DFT results

When rhombohedral RbLaS2 [No. 166] (constrained to the RbLaSe2 lattice) is calculated with GGA-PBEsol, the average distance from each atom to its closest neighbor is 3.091 Å and the ⟨d⟩ from the S site to its 3 NNs is 2.945 Å.
We ran r²SCAN on monoclinic Si2C3 [No. 12] (+2% [100] uniaxial strain, lateral dimensions fixed) and found that its average distance from each atom to its closest neighbor is 1.731 Å, its shortest C–neighbor distance in the first coordination shell is 1.605 Å and its longest C bond length in the first coordination shell is 1.950 Å.
When Mn4SnC2As [P-6m2] (on the lattice of Mn4GeC2As) is calculated with GGA-PBEsol, the average distance from each atom to its closest neighbor is 2.096 Å and the ⟨d⟩ from the Sn site to its 6 NNs is 2.681 Å.
When CrB-type vanadium monoboride (-2.25% [100] uniaxial strain, lateral dimensions fixed) is calculated with r²SCAN, the average distance from each atom to its closest neighbor is 1.996 Å, the shortest B–neighbor distance in the first coordination shell is 1.786 Å and the longest B bond length in the first coordination shell is 1.786 Å.
We ran r²SCAN on VMo2NbO8 [P2/m] (+1% biaxial strain in the (100) plane, other dimensions held) and found that its average distance from each atom to its closest neighbor is 1.973 Å, its shortest O–neighbor distance in the first coordination shell is 1.931 Å and its longest O bond length in the first coordination shell is 2.053 Å.
We ran r²SCAN on orthorhombic Mo3Ru3AgAl [No. 25] (sheared by +1.5% between the [010] and [001] axes) and found that its average distance from each atom to its closest neighbor is 2.457 Å, its shortest Al–neighbor distance in the first coordination shell is 2.612 Å and its longest Al bond length in the first coordination shell is 2.840 Å.
When orthorhombic NaSbO3 (sodium antimonate) [No. 63] (+2% [010] uniaxial strain, lateral dimensions fixed) is calculated with r²SCAN, the average distance from each atom to its closest neighbor is 2.067 Å, the shortest Sb–neighbor distance in the first coordination shell is 1.979 Å and the longest Sb bond length in the first coordination shell is 2.003 Å.
When PdP2 [Pa-3] (on the lattice of NiP2) is calculated with r²SCAN, the average distance from each atom to its closest neighbor is 2.154 Å and the ⟨d⟩ from the Pd site to its 6 NNs is 2.280 Å.
We ran r²SCAN on trigonal BaGe4O9 (barium tetragermanate) [No. 150] (+1.6% (11-20) biaxial strain, out-of-plane dimension fixed) and found that its average distance from each atom to its closest neighbor is 1.841 Å, its shortest Ge–neighbor distance in the first coordination shell is 1.749 Å and its longest Ge bond length in the first coordination shell is 1.917 Å.
When triclinic Bi2SbAsS6Se2 [No. 1] (constrained to the In2SbAsS6Se2 lattice) is calculated with HSE, the average distance from each atom to its closest neighbor is 2.331 Å and the ⟨d⟩ from the Bi site to its 4 NNs is 2.729 Å.
When PbHg2S3 [P3m1] (on the lattice of PbCd2S3) is calculated with HSE, the average distance from each atom to its closest neighbor is 2.595 Å and the ⟨d⟩ from the Hg site to its 4 NNs is 2.566 Å.
When Ga2Te5 [I4/m] (+1.12% shear strain between [001] and [100]) is calculated with HSE, the average distance from each atom to its closest neighbor is 2.699 Å, the shortest Ga–neighbor distance in the first coordination shell is 2.647 Å and the longest Ga bond length in the first coordination shell is 2.649 Å.
We ran r²SCAN on high-pressure clinoenstatite (MgSiO3) [C2/c] (+2% biaxial strain in the (100) plane, other dimensions held) and found that its average distance from each atom to its closest neighbor is 1.710 Å, its shortest Mg–neighbor distance in the first coordination shell is 2.020 Å and its longest Mg bond length in the first coordination shell is 2.424 Å.
We ran GGA-PBEsol on monoclinic ScMnCl5 [No. 15] (up-up-down-down antiferromagnetic order) and found that its average distance from each atom to its closest neighbor is 2.364 Å.
We ran r²SCAN on SnSbSe2 [P21/m] (-1.5% biaxial strain in the (001) plane, other dimensions held) and found that its average distance from each atom to its closest neighbor is 2.653 Å, its shortest Sn–neighbor distance in the first coordination shell is 2.722 Å and its longest Sn bond length in the first coordination shell is 3.240 Å.
We ran GGA-PBEsol on tetragonal Zr4Ir4FeCoNi2Al4 [No. 121] (+4.5% (001) biaxial strain, out-of-plane dimension fixed) and found that its average distance from each atom to its closest neighbor is 2.752 Å, its shortest Ir–neighbor distance in the first coordination shell is 2.752 Å and its longest Ir bond length in the first coordination shell is 2.767 Å.